Simulation summary

Sn2NiPd in No. 164
functional: WC
theoretical E_gap: 0.00 eV

chalcopyrite GaCuTe2 in No. 122, Li_Cu defect, 1 in 8
functional: PET-MAD-S 1.6 (machine-learned potential)
substitution energy: -1.55 eV

Mn5Ge, (100) film, about 7 Å thick, with Cu for the outermost Mn
functional: r²SCAN
remark: doubtful
WF: 4.56 eV

Cd5MgS2Te4 in No. 1, V_Te⁰ defect (site 2 of 4), 24-atom cell
functional: PBEsol
theoretical largest spacing between adjacent energy levels near the Fermi level: 0.904 eV
theoretical energy gap between occupied and unoccupied states: 0.904 eV

WO2Cl2 in No. 9, nanosheet, 2 layers
functional: MGGAC
valence band maximum below the vacuum level: 8.75 eV

Ni7Co in No. 187
functional: r²SCAN
cell parameter a: 4.917 Å
c-axis length: 4.033 Å

Pt3NiNb4Si8 in No. 121
functional: r²SCAN
formation energy per atom: -0.55 eV per atom

FeCoPt2 in I4/mmm, neutral B interstitial, 32-atom cell
functional: SOGGA11
N(E) within ~0.4 eV of E_F: 0.974 states/eV per atom
near-E_F spin polarization: -48.20 %
total magnetic moment per cell: 42.22 μ_B
maximum local spin moment: 2.976 μ_B